The (110) surface of Ag2MgGeS4 (I-4) was studied in the study of adsorption in HSE06+D4 (starting from r²SCAN+rVV10's structures), where its HSE06-D4 adsorption energy of CO equals -0.79 eV.
The (112̄0) surface plane of RbTaCl₆ (R3̄, No. 148) was studied in the study of adsorption in HSE06+D4 (starting from r²SCAN+rVV10's structures), where its HSE06-D4 adsorption energy of CO equals -0.15 eV.
The (01-12) surface of Zr8C5 (R-3m) was studied in the study of adsorption in HSE06+D4 (starting from r²SCAN's structures), where its HSE06-D4 adsorption energy of CO equals -4.396 eV.
Within the study of adsorption in HSE06+D4 (starting from r²SCAN+rVV10's structures), the (110) surface plane of GeSiS₄ (I4̄, No. 82) is found to have a HSE06-D4 adsorption energy of CO of -0.32 eV.
Within the study of adsorption in HSE06+D4 (starting from r²SCAN's structures), the (001) surface plane of LaInO (P4/nmm, No. 129) (slab: large) is found to have a HSE06-D4 adsorption energy of CO of -1.65 eV.
The (100) surface plane of Sb₂Se₂S (Pnma, No. 62) (slab: large) was studied in the study of adsorption in HSE06+D4 (starting from r²SCAN+rVV10's structures), where its HSE06-D4 adsorption energy of CO equals -0.02 eV.
Within the study of adsorption in HSE06+D4 (starting from r²SCAN+rVV10's structures), the (102) surface plane of Hg₃BeTe₄ (I4̄2m, No. 121) (slab: large) is found to have a HSE06-D4 adsorption energy of CO of -0.81 eV.
Within the study of adsorption in HSE06+D4 (starting from r²SCAN's structures), the (110) surface plane of zincblende InP is found to have a HSE06-D4 adsorption energy of CO of -0.35 eV.
Within the study of adsorption in HSE06+D4 (starting from r²SCAN's structures), the (010) surface plane of NaCu₃O₂ (Ibam, No. 72) is found to have a HSE06-D4 adsorption energy of CO of -0.49 eV.
The (101) surface plane of CsIn₃O₅ (Pnma, No. 62) was studied in the study of adsorption in HSE06+D4 (starting from r²SCAN's structures), where its HSE06-D4 adsorption energy of CO equals -0.30 eV.
Within the study of adsorption in HSE06+D4 (starting from r²SCAN+rVV10's structures), the (110) surface plane of Ga₄GeSb₂Se (I4̄, No. 82) (slab: large) is found to have a HSE06-D4 adsorption energy of CO of -0.47 eV.
Within the study of adsorption in HSE06+D4 (starting from r²SCAN+rVV10's structures), the (201̄) surface plane of BiSb₃Se₆ (P2₁/m, No. 11) (slab: large) is found to have a HSE06-D4 adsorption energy of CO of -0.02 eV.
Within the study of adsorption in HSE06+D4 (starting from r²SCAN's structures), the (111) surface plane of Mo₂BeB (Amm2, No. 38) (remark: on one of two sides that nearly tie) is found to have a HSE06-D4 adsorption energy of CO of -2.23 eV.
Within the study of adsorption in HSE06+D4 (starting from r²SCAN's structures), the (001) surface plane of MgZrBi (P4/nmm, No. 129) is found to have a HSE06-D4 adsorption energy of CO of -0.62 eV.
Within the study of adsorption in HSE06+D4 (starting from r²SCAN's structures), the (10-10) surface of γ-MoC (P-6m2) is found to have a HSE06-D4 adsorption energy of CO of -2.67 eV.
Within the study of adsorption in HSE06+D4 (starting from r²SCAN+rVV10's structures), the (100) surface plane of Ag₂CdGeTe₂Se₂ (C2, No. 5) is found to have a HSE06-D4 adsorption energy of CO of -0.20 eV.
The (110) surface plane of Nowotny–Juza LiMgAs was studied in the study of adsorption in HSE06+D4 (starting from r²SCAN's structures), where its HSE06-D4 adsorption energy of CO equals -0.44 eV.
The (001) surface of Ag4TeSe5 (P-1) (slab: large) was studied in the study of adsorption in HSE06+D4 (starting from r²SCAN+rVV10's structures), where its HSE06-D4 adsorption energy of CO equals -0.16 eV.
The (0001) surface plane of In₂TeSe (P3̄m1, No. 164) (slab: large) was studied in the study of adsorption in HSE06+D4 (starting from r²SCAN+rVV10's structures), where its HSE06-D4 adsorption energy of CO equals -0.04 eV.
The (010) surface of Rb3GeSe3 (C2/c) was studied in the study of adsorption in HSE06+D4 (starting from r²SCAN+rVV10's structures), where its HSE06-D4 adsorption energy of CO equals -0.29 eV.
Within the study of adsorption in HSE06+D4 (starting from r²SCAN's structures), the (001) surface plane of NdGaSb₂ (I4̄2d, No. 122) (slab: large) is found to have a HSE06-D4 adsorption energy of CO of -0.80 eV.
Within the study of adsorption in HSE06+D4 (starting from r²SCAN's structures), the (001) surface plane of Sr₂TiPt₇P₃ (I4̄m2, No. 119) is found to have a HSE06-D4 adsorption energy of CO of -1.63 eV.
The (001) surface plane of Y₅CuTe₄ (I4/m, No. 87) was studied in the study of adsorption in HSE06+D4 (starting from r²SCAN's structures), where its HSE06-D4 adsorption energy of CO equals -2.16 eV.
Within the study of adsorption in HSE06+D4 (starting from r²SCAN+rVV10's structures), the (010) surface plane of CsLaCdTe₃ (Cmcm, No. 63) is found to have a HSE06-D4 adsorption energy of CO of -0.27 eV.